SbS2 in C2/m | TM (remark: doubtful: it includes the strain energy of another functional's geometry) | energy of formation -0.3 eV per atom
ordered Hg₀.₅Zn₀.₅Se(110) surface in #122, 6.3 Å thick film | LDA | calculated band gap 1.1 eV
TiNbSe in P4/nmm, Te substituting for Se, 1 in 8 | vdW-DF3-opt2 | density of states within about 0.4 eV of the Fermi level 0.668 states/eV per atom
orthorhombic lanthanum gallium oxide, Se(Ga) center, 1 out of 8 | TASK | net spin moment of the cell 1 μB | largest spin moment on one atom 0.470 μB
NaLiZnTe₂(112̄0) surface in #156, 11.0 Å thick film | HSE06 | surface energy 0.3 J/m²
TiWO₄ in #30 | HSEsol | calculated band gap 0.0 eV
D019 Mg₃Y in #194 | r2SCAN | lattice constant a 6.699 Å | lattice constant c 5.161 Å
Nb₅Al(010) surface in #65, 6.8 Å thick film | HSEsol | density of states within about 0.2 eV of the Fermi level 1.115 states/eV per atom
Na2SVO4F3 in P-1, neutral V-on-S antisite, 44-atom cell | CAM-B3LYP (remark: doubtful) | calculated widest gap near the Fermi level 4.672 eV
NbMoRuC(112̄0) surface in #187, 4.5 Å thick film | HSE06 | calculated band gap 0.0 eV
IrAl₂ in #157 | rev-vdW-DF2 | density of states within about 0.4 eV of the Fermi level 0.251 states/eV per atom
TaPtSSe3 in P3m1 | r2SCAN+rVV10 | density of states within about 0.4 eV of the Fermi level 0.306 states/eV per atom